* PbZnSeTe [No. 9], same cell size and shape as CdZnSeTe: PBEsol average distance from each atom to its closest neighbor 2.577 Å, average nearest-neighbor distance at the 4-coordinate Pb site 3.047 Å
* Sr3Hg2P4 [No. 12], same cell size and shape as Sr3Zn2P4: PBEsol average distance from each atom to its closest neighbor 2.628 Å, average nearest-neighbor distance at the 4-coordinate Hg site 2.621 Å
* Pd2In3 [No. 164], (10-10)-plane biaxial strain: -3%, cell clamped out of plane: r²SCAN average distance from each atom to its closest neighbor 2.678 Å, shortest Pd–X distance (X in the first shell) 2.671 Å, longest Pd–X distance (X = first-shell neighbor) 3.111 Å
* Hf4GaS8 [No. 216], same cell size and shape as Ti4GaS8: r²SCAN average distance from each atom to its closest neighbor 2.384 Å, average nearest-neighbor distance at the 6-coordinate Hf site 2.525 Å
* Y2Nb2CSi2 [C2/m], on the lattice of Y2Cr2CSi2: r²SCAN average distance from each atom to its closest neighbor 2.200 Å, avg. 1NN shell distance (Nb site) 1.946 Å
* β-gallium(III) selenide [No. 9], +3.6% [100]/[010] shear strain: r²SCAN average distance from each atom to its closest neighbor 2.384 Å, shortest Ga–X distance (X in the first shell) 2.335 Å, longest Ga–X distance (X = first-shell neighbor) 2.475 Å
* Os4FeGa5 [P4/mmm], +1.6% biaxial strain in the (110) plane, other dimensions held: PBEsol average distance from each atom to its closest neighbor 2.592 Å, shortest Fe–X distance (X in the first shell) 2.546 Å, longest Fe–X distance (X = first-shell neighbor) 2.574 Å
* ZrTiSe4 [P2/m], -3% biaxial strain in the (001) plane, other dimensions held: r²SCAN+D3(BJ) average distance from each atom to its closest neighbor 2.571 Å, shortest Zr–X distance (X in the first shell) 2.645 Å, longest Zr–X distance (X = first-shell neighbor) 2.663 Å